Computed values

r²SCAN ΔSCF on r²SCAN+rVV10 geometries predicts that an O atom (bonded to C, and to Si and Ti of the surface) of intact adsorbed CF3COOH on pristine C54 TiSi2(001) (surface concentration Γ = 0.64 nm⁻²) (remark: not checked against measurements; the thin slab distorts; the surface is metastable, as it has a lower form) has a core-level O 1s binding-energy shift (relative to O bonded to C in gaseous CF3COOH, after adding the adsorbate-free surface's work function) of -3.36 eV, an initial-state part of the O 1s shift (relative to O bonded to C in gaseous CF3COOH, after adding the adsorbate-free surface's work function) of 0.20 eV and a final-state (screening) part of the O 1s shift (relative to O bonded to C in gaseous CF3COOH, after adding the adsorbate-free surface's work function) of -3.56 eV. r²SCAN ΔSCF on r²SCAN+rVV10 geometries gives a surface N atom (bonded to H and 3 Al; level with the adsorbate-free surface's top heavy atom) beside reacted H2 (split into H (on N) and H (on Al)) on clean AlN(10-10) slab (surface concentration Γ = 1.08 nm⁻²) (remark: its lab check passed, but had no case like this; other products may be lower) a core-level N 1s binding energy (from the vacuum level of the adsorbate-free surface, calibrated to one measured line) of 402.70 eV, a core-level N 1s binding-energy shift (relative to the substrate's own line) of 1.59 eV, an initial-state part of the N 1s shift (relative to the substrate's own line) of 0.96 eV and a final-state (screening) part of the N 1s shift (relative to the substrate's own line) of 0.63 eV. r²SCAN-D4//ωB97X-D3(BJ) predicts that gaseous Ru(CH2CHCH2)2 has an energy of the triplet relative to the singlet of 4.9 kJ/mol. optB88-vdW//rev-vdW-DF2 predicts that the reaction Ru(tmm)(CO)3(g) → Ru(s) + 4 C(s) + 3/2 CO2(g) + 3/2 CH4(g) (tmm: trimethylenemethane) (remark: this method missed its lab check, putting depositions too far uphill) has an electronic reaction energy of -3.28 eV, a reaction free energy with each gas at 1 bar (200 °C) of -4.26 eV, a reaction free energy with each gas at 1 bar (300 °C) of -4.45 eV and a reaction free energy with each gas at 1 bar (400 °C) of -4.64 eV. PW6B95-D3(BJ)//ωB97X-D3(BJ) predicts that the gas-phase abstraction NbI5 + CH3 → NbI4 + CH3I (remark: the same calculation in ωB97M-V missed its lab check on activation energies) has an activation enthalpy at 298 K (from separated reactants, doublet path) of -8.3 kJ/mol. ωB97M-V//ωB97X-D3(BJ) predicts that gaseous SbBr (name: antimony monobromide) (remark: not checked against measurements) has a vertical ionization energy of 8.29 eV, an adiabatic ionization energy of 8.22 eV, a vertical electron affinity of 1.48 eV, an adiabatic electron affinity of 1.62 eV and an anion vertical detachment energy of 1.68 eV. r²SCAN gives the 3C polytype of SiC (F-43m) in which indium substitutes for 1.56% of the carbon atoms (7.6×10²⁰ dopants per cm³) (neutral dopants on a regular lattice, r2SCAN cell of the dopant-free crystal, SOC off) (remark: not checked against measurements; one dopant per cell can't show mixed charge states) a number of free carriers per dopant in the host's bands of 0.00. HSE06 at r²SCAN's lattice predicts that Bi on Si's site next to interstitial F in diamond cubic Si in Fd-3m (charge 0, C3v symmetry, local vibrational mode: the only one, mainly a stretch of Si-F) has a harmonic wavenumber (64-site cell, one k-point) of 577 cm-1. r²SCAN+rVV10 gives a freestanding (101)-oriented Hf0.5Zr0.5O2 thin film 8 cation layers thick, cut from the ferroelectric orthorhombic Pca2_1 phase (polar axis c, Hf and Zr in alternate planes, at -3% biaxial strain, with 1 × (OH⁻ added on the positive face and H⁺ added on the negative face) per 35 Å² cell) (remark: not checked against measurements) a mean bond length of O bound to 2 cations (at the polarization's negative face) of 1.97 Å, a mean Bader charge of O bound to 2 cations (at the polarization's negative face) of -1.24 e, a mean bond length of O bound to 3 cations (at the polarization's negative face) of 2.12 Å, a mean Bader charge of O bound to 3 cations (at the polarization's negative face) of -1.31 e, a mean bond length of OH bound to 2 cations (at the polarization's negative face) of 2.21 Å and a mean Bader charge of OH bound to 2 cations (at the polarization's negative face) of -0.70 e. scalar-relativistic r²SCAN predicts that an isolated neutral O–Mn atom pair (for the lowest-energy unrestricted determinant found) has an expectation value of S² (0.9 Å apart) of 0.75, an expectation value of S² (1 Å apart) of 0.75, an expectation value of S² (1.1 Å apart) of 0.76, an expectation value of S² (1.2 Å apart) of 8.76, an expectation value of S² (1.3 Å apart) of 8.77 and an expectation value of S² (1.4 Å apart) of 8.78. r²SCAN+rVV10 predicts that the reaction [C2H5S]* + HfCp(NMe2)3 → NMe2* + [C2H5S]Hf(C5H5)(NMe2)2 (HfCp(NMe2)3 = (cyclopentadienyl)tris(dimethylamido)hafnium) at a full inhibitor layer of diethyl sulfide (bound by Et2S → C2H5S* + C2H5*; 2.5 per nm²) on bare Ru(0001) (1.57 nm² cell) (remark: not checked against measurements) has a transition-state energy (relative to the separated reactants) of 2.11 eV, an activation barrier (from the adsorbed state) of 3.01 eV, a reaction energy (from the separated reactants to the adsorbed products) of 1.39 eV and a reaction energy (from the separated reactants to the separated products) of 2.30 eV. rev-vdW-DF2 predicts that an ordered monolayer of the amine C4H11N (R-NH2 → RNH2*, R = butyl) on pristine W(110) (1-molecule cell, 4.72 molecules/nm²) (remark: this kind of calculation missed its lab check; such tilts were far too large) has a tilt of the tails from the surface normal of 22 degrees. rev-vdW-DF2//r²SCAN+rVV10 predicts that AlMe3 adsorbed on amorphous Al2O3 with 7.2 F per nm² (associative (non-dissociative) adsorption at 0.90 nm⁻²) (remark: not checked against measurements; partly dissociated, with a bond stretched by over 18%; one small patch, and a learned potential made the glass; counts from the monomer, though the vapour can be largely dimers; the surface is metastable, as it has a lower form; at best metastable, as a reacted form is lower in r2SCAN+rVV10; a bond of the surface opens) has an adsorption energy (negative if bound) of -1.33 eV. rev-vdW-DF2 predicts that the reaction cyclo[CH2CH2CH2CH2CH2]* → cyclo[CH2CH2CH2CH2CH]* + H* on Si-terminated NiSi2(111) has a C-H distance in the transition state (breaking bond) of 1.51 Å, a magnitude of the transition state's imaginary frequency (rigid slab) of 1201 cm-1, a net Bader charge on the adsorbate in the transition state of -0.35 e and a zero-point correction to the forward barrier of -0.15 eV. r²SCAN with semicore states predicts that a Ga atom (bonded to 4 O at 1.81 to 1.93 Å) in amorphous oxide of In and Ga in the atomic ratio 1:1 (quenched sample no. 3, free of defects) (remark: such values missed their lab check; a learned potential made the glass) has a quadrupole coupling C_Q of ⁷¹Ga of -20.0 MHz. DD-PBE0 predicts that amorphous indium gallium oxide (3:1 In:Ga) with one O replaced by F (O site originally coordinated by Ga (1.91 Å) and three In (2.20, 2.21 and 2.33 Å)) (remark: a learned potential made the glass; not checked against measurements; one site in one model) has a reaction energy of filling the O vacancy (negative if favourable) (from ½F2, charge 0 when empty and +1 when filled, Fermi level at the conduction band minimum) of -4.45 eV and a reaction energy of filling the O vacancy (negative if favourable) (from ½F2, charge +2 when empty and +1 when filled, Fermi level at the conduction band minimum) of -4.12 eV. r²SCAN+rVV10 gives the reaction H2S(g) → SH* + H* (dissociative adsorption) at two atoms of one trimer (bare As and bare As) on clean InAs(111)B-2×2 (1.92 nm² cell) (remark: other bonds change too) a zero-point correction to the reaction energy (from the separated reactants to the product) of 0.04 eV. r²SCAN+rVV10 gives a bilayer of MoSSe (Se-Mo-S from the bottom) on WSe2 in AbA CbC stacking (sites lettered from the bottom, anions in capitals, strained to a common lattice) (remark: not checked against measurements) a valence band maximum relative to the vacuum above (at Γ) of -6.030 eV, a share of the valence band maximum on layer 1 from the bottom of 26 %, a share of the valence band maximum on layer 2 from the bottom of 74 %, a conduction band minimum relative to the vacuum above (at K) of -4.731 eV, a share of the conduction band minimum on layer 1 from the bottom of 0.00 % and a share of the conduction band minimum on layer 2 from the bottom of 100 %. r²SCAN+rVV10 gives BMe3 adsorbed on bare Ir(111) (coverage 0.98 per nm², reacted: split into BC2H6 (on Ir) and CH3 (on Ir), 1 B-C bond opened) (remark: this method missed its lab check; other products may be lower) a reactive adsorption energy from the gas (negative if exothermic) of -0.97 eV. ωB97M-V//ωB97X-D3(BJ) predicts that the gas-phase dissociative electron attachment e⁻ + ZrCl4 → ZrCl3⁻ + Cl (remark: not checked against measurements; a ground state's spin is unsure) has a thermochemical threshold energy at 0 K of 3.44 eV. r²SCAN predicts that P at the Σ7 [-111] symmetric tilt boundary with a (321) boundary plane in bcc Mo (Γ = 1/0.93 atoms/nm²) (remark: not checked against measurements) has a free-surface segregation energy from a substitutional site in bulk Mo (negative if bound) (solute at its most stable site on either fracture surface) of -2.78 eV. transition-state theory on r²SCAN+rVV10 (no better than guessing on published processes) predicts that the initial uptake of Mo(CO)6 after the inhibitor methanesulfonic acid (100 Pa; a full layer wherever it stays) on bare Mo(110) vs. amorphous Si3N4 (4.3 nm⁻² NH2, 4.3 nm⁻² NH) (precursor partial pressure 10 Pa) (remark: this method missed its lab check on sticking probabilities; first steps on ideal surfaces, not a film's selectivity; one patch of a glass that a learned potential made; the slab has a lower form; this approach missed its lab check on selectivity; uptake on Mo(110) may be too low; uptake on Si3N4 may be too high) has a log10 of the uptake rate on Mo(110) over that on Si3N4 (150 °C) of -4.7, a log10 of the uptake rate on Mo(110) over that on Si3N4 (250 °C) of -4.6 and a log10 of the uptake rate on Mo(110) over that on Si3N4 (350 °C) of -4.5. B2GP-PLYP-D3(BJ)//ωB97X-D3(BJ) gives the gas-phase dissociative electron attachment e⁻ + FeO(OH)2 → Fe(OH)2⁻ + O (remark: not checked against measurements; spin-contaminated) a thermochemical threshold energy at 0 K of 0.97 eV. transition-state theory on optB88-vdW//r²SCAN+rVV10 predicts that the reaction [C6H5N]H* + Hf(NMe2)4 → [C6H5N]Hf(NMe2)3* + HNMe2 (Hf(NMe2)4 = tetrakis(dimethylamido)hafnium) at a full inhibitor layer of aniline (bound by aniline → C6H6N* + ½ H2; 2.0 per nm²) on bare Co(0001) (1.47 nm² cell, gas at 10 Pa) (remark: not checked against measurements; an unconfirmed saddle; with estimated vibrations) has a log10 of the rate constant of the reaction from the adsorbed state in s⁻¹ (250 °C) of 1.7.